DFT results

We ran r2SCAN on K2AuCuSe2 [C2/m] (remark: without LO-TO splitting) and found that its highest zone-center phonon frequency is 312 cm-1.
When trigonal Ba₃O₉Sn₂Zr [P3̄m1, no. 164] is calculated with r2SCAN, the mean electron effective mass is 0.35 m_e.
We ran WC on rhombohedral Cl₆K₂LaRb [R3, no. 146] and found that its calculated smallest direct gap is 4.980 eV.
We ran PBEsol on tetragonal AuPd [I4₁/amd, no. 141] (remark: doubtful: the average over energy may be far from the value at the Fermi level itself, and can even change the other way) and found that its density of states within about 0.2 eV of the Fermi level is 0.782 states/eV per atom.